DFT results

r²SCAN+rVV10 gives Ag5Br4Cl2 in C2/m, No. 12 an average net Bader charge per Ag atom of 0.58 e, an average net Bader charge per Br atom of -0.42 e and an average net Bader charge per Cl atom of -0.60 e.
r²SCAN predicts that CsBS3O11 in P2_1/c, No. 14 has an average net Bader charge per Cs atom of 0.95 e, an average net Bader charge per B atom of 2.46 e, an average net Bader charge per S atom of 3.99 e and an average net Bader charge per O atom of -1.40 e.
r²SCAN gives LaPt3Ge in P4mm an average net Bader charge per La atom of 1.71 e, an average net Bader charge per Pt atom of -0.73 e and an average net Bader charge per Ge atom of 0.48 e.
r²SCAN gives Rb2LiAsO4 in Cmc2_1, No. 36 an average net Bader charge per Rb atom of 0.87 e, an average net Bader charge per Li atom of 0.89 e, an average net Bader charge per As atom of 2.75 e and an average net Bader charge per O atom of -1.35 e.
r²SCAN+rVV10 gives PtP2O6F2 in P-3 an average net Bader charge per Pt atom of 1.87 e, an average net Bader charge per P atom of 3.90 e, an average net Bader charge per O atom of -1.34 e and an average net Bader charge per F atom of -0.82 e.
r²SCAN predicts that Hf4CoNi3 in Pmm2 has an average net Bader charge per Hf atom of 1.45 e, an average net Bader charge per Co atom of -1.48 e and an average net Bader charge per Ni atom of -1.44 e.
r²SCAN gives intermetallic Mg2FeRh4Sn in P4/mmm, No. 123 an average net Bader charge per Mg atom of 1.60 e, an average net Bader charge per Fe atom of 0.64 e, an average net Bader charge per Rh atom of -1.09 e and an average net Bader charge per Sn atom of 0.52 e.
r²SCAN gives intermetallic Zr8Co2Rh in C2/m, No. 12 an average net Bader charge per Zr atom of 0.86 e, an average net Bader charge per Co atom of -2.17 e and an average net Bader charge per Rh atom of -2.50 e.
r²SCAN gives Na2CdZn2O4 in C2/m an average net Bader charge per Na atom of 0.87 e, an average net Bader charge per Cd atom of 1.22 e, an average net Bader charge per Zn atom of 1.18 e and an average net Bader charge per O atom of -1.33 e.
r²SCAN gives EuPtAl2Ge in I4mm an average net Bader charge per Eu atom of 1.37 e, an average net Bader charge per Pt atom of -3.11 e, an average net Bader charge per Al atom of 1.73 e and an average net Bader charge per Ge atom of -1.72 e.
r²SCAN predicts that intermetallic YbTaRu2 in P4/mmm, No. 123 has an average net Bader charge per Yb atom of 1.28 e, an average net Bader charge per Ta atom of 1.34 e and an average net Bader charge per Ru atom of -1.31 e.
r²SCAN gives La2BiO5 (lanthanum bismuth oxide) in C2, No. 5 an average net Bader charge per La atom of 2.15 e, an average net Bader charge per Bi atom of 2.15 e and an average net Bader charge per O atom of -1.29 e.